Formula & Space group & Case & Functional & Remark & Result \\
\hline
GaAlPSb(010) surface & Cm & d$_{slab}$ = 10.2 Å & DFT-HSE06 & - & ionization potential 5.18 eV \\
YScN$_{2}$ (yttrium scandium nitride) & Pmm2 & Sc$_{\mathrm{Y}}^{0}$ (site 3 of 4), supercell size: 32 atoms, reference: pure elements & r2SCAN+D3(BJ)-ATM & - & formation energy -0.36 eV \\
Ga$_{2}$Sn$_{2}$Bi intermetallic & I4/mmm & (101) facet, d$_{slab}$ = 3.8 Å & DFT-r2SCAN & - & work function 4.31 eV \\
Pd$_{7}$ZnSb$_{2}$As$_{2}$ & C2/m & Al$_{\mathrm{Zn}}$, 1-in-4 replacement & PET-OMat-S (machine-learned potential) & - & substitution energy -1.17 eV \\
luzonite (Cu$_{3}$AsS$_{4}$) & - & Ga$_{\mathrm{As}}$, 1-in-5 replacement & DFT-r2SCAN & - & lattice constant a 5.254 Å; lattice constant c 10.48 Å; mean distance from the doped site to its 4 nearest neighbours 2.283 Å; change in volume per atom -0.175 % \\
NiTi2O5 & Cmcm & P substituting for O (next to 1 Ni and 3 Ti), 1 in 30 & DFT-HSE06 & - & theoretical widest gap near the Fermi level 1.897 eV; theoretical gap between filled and empty levels 1.897 eV; net spin moment of the cell 11 μB; largest spin moment on one atom 1.726 μB \\
CoNiAs & F-43m & (110) surface, 7.6 Å film & HSE03 & - & density of states within about 0.2 eV of the Fermi level 0.594 states/eV per atom \\
BaMg$_{6}$Sn$_{2}$ intermetallic & P4/mmm & V$_{\mathrm{Ba}}^{0}$, 36-atom supercell & DFT-HSE06 & doubtful & density of states within about 0.4 eV of the Fermi level 0.320 states/eV per atom \\
Y$_{2}$Sc$_{4}$AlN$_{7}$ (yttrium scandium aluminum nitride) & R-3m & V$_{\mathrm{N}}^{0}$ (site 2 of 4), supercell size: 42 atoms, reference: pure elements & r2SCAN+SOC & - & formation energy 3.77 eV \\
H$_{4}$CoO$_{2}$Br$_{2}$ & C2/m & - & DFT-HSE06 & doubtful & theoretical widest gap near the Fermi level 4.017 eV \\
La3PSe2 & C2/m & (010) surface, 19.1 Å film & DFT-PBEsol & - & work function 2.65 eV \\
antifluorite K$_{2}$Po & - & - & DFT-HSE06 & - & volume 49.1 Å³/atom \\
ordered Cd$_{0.75}$Hg$_{0.25}$As$_{2}$ & C222 & - & vdW-DF3-opt2 & doubtful: it includes the strain energy of another functional's geometry & energy of mixing from CdAs2 and HgAs2 in the I4122 structure 3.697 meV/atom \\
SrHf14Si9 & C2/m & middle pair & DFT-r2SCAN & doubtful & interaction energy of the pair (negative for attraction) 0.051 eV \\
ordered Ta$_{0.625}$Nb$_{0.375}$C & P4/mmm & V$_{\mathrm{Ta}}^{0}$ (site 2 of 2), 32-atom supercell & r2SCAN+SOC & - & density of states within about 0.4 eV of the Fermi level 0.307 states/eV per atom \\
AgCuF$_{3}$ (silver copper fluoride) & Pnma & (100) facet, d$_{slab}$ = 5.5 Å & DFT-HSE06 & doubtful & magnetic moment 0.20 μB/atom \\
MgCd$_{4}$HgTe$_{6}$ (magnesium cadmium mercury telluride) & Cm & V$_{\mathrm{Cd}}^{0}$ (site 3 of 4), 36-atom supercell & vdW-DF & - & theoretical widest gap near the Fermi level 0.862 eV; theoretical gap between filled and empty levels 0.000 eV \\
Ag$_{2}$SiTe$_{3}$ & P2$_{1}$/c & V$_{\mathrm{Ag}}^{0}$ (site 1 of 2), 24-atom supercell & DFT-PBEsol & - & mean outward shift of the defect site's first shell of neighbours -0.156 Å; largest shift of a host atom 0.287 Å \\
ordered PtSe$_{1.6}$Te$_{0.4}$ & P-3m1 & S$_{\mathrm{Se}}$ (site 3 of 4), 1-in-24 replacement & WC & - & density of states within about 0.4 eV of the Fermi level 0.311 states/eV per atom \\
LiF2H & R-3m & S substituting for F, 1 in 16 & DFT-r2SCAN & doubtful: two programs disagree under PBEsol & largest spin moment on one atom 0.551 μB \\
Zr$_{10}$Mo$_{10}$B$_{2}$C$_{13}$ & P1 & well-separated dopants & r2SCAN+D3(BJ)-ATM & doubtful: the cells may differ in a second way, such as a distortion that only some of them made, so their differences needn't come from the stated change & interaction energy of the pair (negative for attraction) 0.313 eV \\
TaCo$_{2}$Ni intermetallic & I-4m2 & - & EAM (force field) & - & lowest optical phonon at the zone centre (negative if imaginary) 157.0 cm⁻¹ \\
Zr6Fe7 & R-3m & (10-11) surface, 4.2 Å film & DFT-r2SCAN & - & work function 3.50 eV \\
Y$_{4}$RuNi$_{3}$ intermetallic & P4/mmm & - & SOGGA & - & density of states within about 0.2 eV of the Fermi level 0.548 states/eV per atom \\
BaUSi$_{2}$O$_{8}$ & Cmcm & V$_{\mathrm{O}}^{0}$ (site 2 of 5), 24-atom supercell & DFT-HSE06 & - & theoretical widest gap near the Fermi level 2.261 eV; theoretical gap between filled and empty levels 0.482 eV; net spin moment of the cell 2 μB \\
YB$_{6}$ (yttrium boride) & Pm-3m & - & TM & - & density of states within about 0.4 eV of the Fermi level 0.121 states/eV per atom \\
RuCo$_{4}$In$_{2}$Ga intermetallic & I4mm & - & DFT-r2SCAN & - & density of states within about 0.4 eV of the Fermi level 0.561 states/eV per atom; spin polarisation near the Fermi level -13.48 %; largest spin moment on one atom 1.760 μB \\
AgZnGaSe$_{3}$ (silver zinc gallium selenide) & Cm & - & OFR2 & - & theoretical widest gap near the Fermi level 0.225 eV; theoretical gap between filled and empty levels 0.225 eV \\
Ni$_{3}$GaTe$_{2}$ (nickel gallium telluride) & P6$_{3}$/mmc & freestanding sheet, number of layers: 1 & HSE06+D3(BJ) & - & theoretical band gap 0.00 eV \\
Co₆Ir₆WMoTa₂ & Imm2, no. 44 & - & HSE12 & - & theoretical band gap 0.00 eV \\
Ge13SiC2 & P1 & As substituting for Ge (site 2 of 13), 1 in 26 & PET-OMAD-S (machine-learned potential) & - & substitution energy 0.53 eV \\
Pb₃SeSTe & C2/c, no. 15 & - & DFT-HSE06 & - & formation energy -0.51 eV/atom \\